Task: estimate the LDA result for a 5-layer stack of WS2 in AbA BcB CaC BcB AbA stacking (sites labeled bottom to top, uppercase for anions and lowercase for cations) (remark: not checked against measurements).
Answer: fixed lattice constant (a = a$_{monolayer}$) 3.131 Å, electrostatic potential of the top vacuum region relative to the bottom one 0.0 mV and out-of-plane polarization P_2D (positive upward) 0.000 pC/m

Q: What does r²SCAN+rVV10 give for a 4-layer stack of InSe in AbbA CaaC AccA CbbC stacking (sites labeled bottom to top, uppercase for anions and lowercase for cations)?
A: The fixed lattice constant (a = a$_{monolayer}$) is 4.005 Å.

Q: What does r²SCAN+rVV10 give for an antiparallel bilayer of MoS2 sliding from AbA BaB to AbA CbC stacking (sites labeled bottom to top, uppercase for anions and lowercase for cations)?
A: The fixed lattice constant (a = a$_{monolayer}$) is 3.171 Å.

Q: What does r²SCAN+rVV10 give for an antiparallel ZrSe$_2$ bilayer undergoing an interlayer translation from the AbC AcB to the AbC BaC registry (ε$_{xx}$ = ε$_{yy}$ = +2%, atomic planes listed from the bottom, A/B/C for anions and a/b/c for cations) (remark: not checked against measurements)?
A: The lattice parameter fixed to that of the isolated monolayer at the same strain is 3.867 Å, the electrostatic potential step change (top − bottom, in vacuum) is -96.3 mV, the out-of-plane 2D switchable polarisation (magnitude of ΔP$_z$/2) is 0.426 pC/m, the interlayer binding energy per unit area is 15.74 meV/Å^2, the interlayer sliding barrier is 13.54 meV per unit cell and the areal sliding energy barrier is 1.046 meV/Å^2.